Computed values

At the HSE06@PBE level, CuAu-ordered Ga$_{0.5}$Al$_{0.5}$As (space group P-4m2, tetragonal) shows a calculated band-gap energy of 1.57 eV.
At the r2SCAN0 level, Na6SiWO8 (space group P2) (+1% biaxial strain in the (100) plane) shows a calculated band-gap energy of 5.57 eV.
According to DFT-r2SCAN, orthorhombic Co$_{2}$SrNaF$_{7}$ (space group Imma, orthorhombic) has a highest spin moment of any atom of 2.760 μ_B.
According to DFT-PBEsol, tetragonal Tl$_{2}$FBr (space group P4/mmm, tetragonal) has an average volume per atom of 30.0 Å3/atom.
At the DFT-PBEsol level, YAlN2 (space group P3m1) (-1.6% biaxial strain in the (0001) plane) shows a calculated minimum direct band gap of 2.561 eV.
At the r2SCAN+rVV10 level, CoF2 (space group P42/mnm) shows a net magnetization of 1.00 μ_B/atom.
According to DFT-PBE, chlorargyrite (AgCl) (started as P21/m) has an energy difference ΔE vs. the rock salt (B1) structure of 0.11 meV atom⁻¹.
According to DFT-PBEsol, rhombohedral ordered NaTa$_{0.5}$Nb$_{0.5}$O$_{3}$ (space group R-3, rhombohedral) has a calculated band-gap energy of 2.20 eV.